Simulation summary

[r2SCAN with HSE06 band edges] YAG (Y3Al5O12) (space group Ia-3d), Mo on Al's site, on the 16a site with 6 O neighbours at a mean 1.92 Å: zero-phonon transition energy for electron capture by the q = +2 defect = 3.57 eV, reorganisation energy λ for electron capture by a centre of charge +2 = 0.98 eV, mean phonon energy E_ph for capture of an electron by the +2 charge state = 86 meV, S (Huang–Rhys, lower bound) for e⁻ capture at q = +2 = 11.4, configuration-coordinate crossing-point barrier for electron capture by the +2 charge state = 1.70 eV, PL band width W(300 K) for electron capture by the +2 state = 0.71 eV
[DD-RSH-CAM] zinc-blende Ge0.5Si0.5 (space group F-43m), lithium substitutional on germanium (remark: not converged with the cell's size; a charge may not be stable): E_ZPL (hole capture, initial charge -2) = 0.77 eV, structural relaxation energy after a defect of charge -2 captures a hole = 0.10 eV, average vibrational quantum for hole capture by a center of charge -2 = 34 meV, lower limit of the Huang-Rhys parameter for hole capture at q = -2 = 3.0, classical barrier for nonradiative hole capture in charge state -2 = 1.10 eV, emission peak energy for radiative hole capture in charge state -2 = 0.67 eV